When a 2D sheet of SnGeBi4Te8 (+1.2% biaxial strain in its plane) is calculated with PBE, the ionization potential (IP) is 5.1 eV.

When a sheet of Ge2SSe (+4% uniaxial strain along a shortest lattice vector, other dimensions held) is calculated with HSE06, the ionization potential (IP) is 5.0 eV.

When a 2D sheet of PtZrTiS6 is calculated with r²SCAN, the ionization potential (IP) is 6.5 eV.

We ran PBE on a sheet of HfSSe and found that its ionization potential (IP) is 5.8 eV.

When a 2D sheet of Bi4Te3Se3 is calculated with HSE06@PBE, the ionization potential (IP) is 5.9 eV.

When a sheet of Zr2S2SeTe is calculated with HSE06 (remark: doubtful), the ionization potential (IP) is 6.0 eV.

When a sheet of PbO (on the lattice of SnO) is calculated with HSE03, the ionization potential (IP) is 5.5 eV.

We ran r²SCAN on a 2D sheet of WMoTe4 and found that its ionization potential (IP) is 5.0 eV.